DFT-r2SCAN gives a neutral Tl-on-Ag antisite in AgTl3Te2 [P21/c] (24-atom cell, from the pure elements) an energy of formation of 0.25 eV.
PET-OMat-S+D3(BJ) (machine-learned potential) gives neutral V$_{Se}$ in ordered GaTe$_{0.5}$Se$_{0.5}$ [P$\bar{6}$m2] (32-atom cell, from the pure elements) (remark: doubtful: the cell, or its vacuum, may be too small for this result) an energy of formation of 3.07 eV.
PET-OMat-S (machine-learned potential) gives a neutral Co vacancy in YTaCo4B4 [P4/mmm] (40-atom cell, from the pure elements) an energy of formation of 2.75 eV.
DFT-PBEsol gives neutral S$_{Bi}$ in ScTl$_{2}$BiS$_{4}$ [P2/m] (32-atom cell, from the pure elements) an energy of formation of 2.53 eV.
DFT-HSE06 gives a neutral H interstitial in Ca2NH [Fd-3m] (32-atom cell, from the pure elements) (remark: doubtful: it includes the strain energy of another functional's geometry) an energy of formation of 0.94 eV.
DFT-PBEsol gives neutral V$_{Ga}$ (site 5 of 5) in In$_{2}$Ga$_{5}$Sb$_{7}$ [P1] (28-atom cell, from the pure elements) (remark: doubtful) an energy of formation of 1.93 eV.
DFT (LDA) predicts that neutral Ti$_{i}$ in TiBr$_{2}$ [C2/m] (36-atom cell, Ti-rich) (remark: doubtful: it includes the strain energy of another functional's geometry) has an energy of formation of 2.63 eV.
AM05 gives neutral V$_{Au}$ (next to 9 Au and 3 In) in Au$_{2}$Ag$_{2}$In [R3m] (35-atom cell, from the pure elements) (remark: doubtful: it includes the strain energy of another functional's geometry) an energy of formation of 0.88 eV.
DFT-r2SCAN gives neutral H$_{i}$ in Ga$_{6}$AlBAs$_{8}$ [Pm] (32-atom cell, from the pure elements) an energy of formation of 0.31 eV.
DFT-HSE06 gives neutral Te$_{S}$ in In$_{2}$GeSTe$_{2}$ [P3m1] (24-atom cell, from the pure elements) (remark: doubtful: it includes the strain energy of another functional's geometry) an energy of formation of 0.25 eV.
r2SCAN+rVV10 gives neutral Te$_{Pb}$ (site 2 of 4) in Pb$_{7}$SeTe$_{6}$ [I4/mmm] (28-atom cell, from the pure elements) (remark: doubtful: it includes the strain energy of another functional's geometry) an energy of formation of 1.65 eV.
DFT-r2SCAN predicts that a neutral Fe-on-Ti antisite (site 1 of 2) in Ti3FeS6 [P-31c] (40-atom cell, from the pure elements) has an energy of formation of 2.66 eV.
WC predicts that neutral O$_{i}$ in Hf$_{4}$GePN$_{2}$ [P$\bar{6}$m2] (32-atom cell, from the pure elements) (remark: doubtful: it includes the strain energy of another functional's geometry) has an energy of formation of -2.37 eV.
DFT-HSE06 predicts that a neutral B interstitial in HfZr3NbN5 [R3m] (30-atom cell, from the pure elements) (remark: doubtful: it includes the strain energy of another functional's geometry) has an energy of formation of 3.52 eV.
r2SCAN+D3(BJ) gives neutral V$_{Y}$ in Mg$_{2}$YPd$_{3}$ [P4/mmm] (24-atom cell, from the pure elements) an energy of formation of 2.91 eV.
MACE-MPA-0+D3(BJ) (machine-learned potential) gives neutral V$_{Ga}$ (next to 1 In and 3 Te) in InGa$_{2}$TeSe$_{2}$ [P3m1] (48-atom cell, from the pure elements) an energy of formation of 1.78 eV.
r2SCAN+SOC predicts that neutral Ge$_{i}$ in ordered Sn$_{0.5}$Ge$_{0.25}$Si$_{0.25}$ [Ama2] (32-atom cell, from the pure elements) (remark: doubtful: it includes the strain energy of another functional's geometry) has an energy of formation of 2.09 eV.
DFT-PBEsol gives a neutral Ta vacancy (site 2 of 2) in Ta2TiC3 [P-3m1] (48-atom cell, from the pure elements) an energy of formation of 5.77 eV.
DFT-HSE06 predicts that neutral Te$_{i}$ in Y$_{8}$GeP$_{3}$Te$_{4}$ [R$\bar{3}$m] (32-atom cell, from the pure elements) (remark: doubtful: it includes the strain energy of another functional's geometry) has an energy of formation of 2.82 eV.
DFT-r2SCAN predicts that neutral V$_{La}$ (14-fold site) in Mg$_{3}$La$_{4}$ [Cmmm] (28-atom cell, Mg-rich) has an energy of formation of 1.27 eV.
vdW-DF-cx predicts that neutral V$_{Y}$ in Y$_{3}$PdNiCuAl$_{3}$ [P3] (27-atom cell, from the pure elements) (remark: doubtful: it includes the strain energy of another functional's geometry) has an energy of formation of 3.73 eV.
DFT-PBEsol gives neutral V$_{Y}$ in YRh$_{4}$CuGa$_{2}$ [P4/mmm] (32-atom cell, from the pure elements) an energy of formation of 3.90 eV.
r2SCAN+rVV10+SOC predicts that neutral V$_{S}$ (next to 1 Pb and 2 Sn) in PbSnSSe [Pm] (32-atom cell, from the pure elements) (remark: doubtful: it includes the strain energy of another functional's geometry) has an energy of formation of 2.51 eV.
DFT-HSE06 gives neutral Sb$_{Ga}$ (site 2 of 2) in In$_{2}$Ga$_{3}$As$_{4}$Sb [I$\bar{4}$m2] (30-atom cell, from the pure elements) (remark: doubtful: it includes the strain energy of another functional's geometry) an energy of formation of 2.58 eV.